First-principles data

YF₃(010) grown on TaC(100) / r²SCAN+rVV10 (remark: this method missed its lab check) / total (electronic + ionic) dielectric constant of the film's bulk phase along the interface normal 8.93 / clamped-ion bulk permittivity of the film material in the film thickness direction 2.59
SiO₂(101) [P4₁2₁2] grown on TiAl(101) / r²SCAN+rVV10 (remark: this method missed its lab check) / total (electronic + ionic) dielectric constant of the film's bulk phase along the interface normal 4.01 / clamped-ion bulk permittivity of the film material in the film thickness direction 2.25
ZrSiO₄(110) grown on cubic TaN(100) / r²SCAN+rVV10 (remark: this method missed its lab check) / total (electronic + ionic) dielectric constant of the film's bulk phase along the interface normal 12.5 / clamped-ion bulk permittivity of the film material in the film thickness direction 3.83